DFT results

At the HSE06 level, Se on O's site in bixbyite In2O3 (Ia-3) (with the pure elements as reservoirs) (remark: an unsure finite-size correction; not checked against measurements) shows a formation energy E_f of the defect with charge +6 for a Fermi level at the top of the valence band of -2.67 eV.
According to LDA, monoclinic (P21/c) Hf0.5Zr0.5O2 with Dy on 12.5% of the cation sites and compensating vacancies on 3.12% of the O sites (stress-free, one quasi-random Hf14Zr14Dy4O62 cell) (remark: not checked against measurements) has an average ion-clamped dielectric constant ε∞ of 4.99.
According to LAK on r2SCAN geometries, Zr-substituted beta-Ga2O3 (C2/m, Ga-site fraction 2.5%, dopant concentration 9.5×10²⁰ cm⁻³) (neutral dopants periodically arranged on sites with 6-fold oxygen coordination, undoped lattice constants from r2SCAN, SOC omitted) (remark: the same calculation in HSE06 missed its lab check) has a Burstein–Moss shift ΔEBM (undoped host, rigid bands, same electron concentration) of 1.027 eV, a Drude effective mass of the dopant-free host with as many conduction electrons, modelled with rigid bands of 0.427 m0 and an unscreened plasma frequency ħω_p (rigid-band model of the undoped host, same electron density) of 1.75 eV.
At the transition-state theory on ωB97M(2)//PBE0-D3(BJ) level, the gas-phase reaction MoO2Cl2 + H2 → MoO2HCl + HCl (remark: not checked against measurements) shows a log10 of the pseudo-first-order rate constant in s⁻¹ at 100 Pa of co-reactant and 200 °C of -12.2, a log10 of the pseudo-first-order rate constant in s⁻¹ at 100 Pa of co-reactant and 300 °C of -9.3 and a log10 of the pseudo-first-order rate constant in s⁻¹ at 100 Pa of co-reactant and 400 °C of -7.3.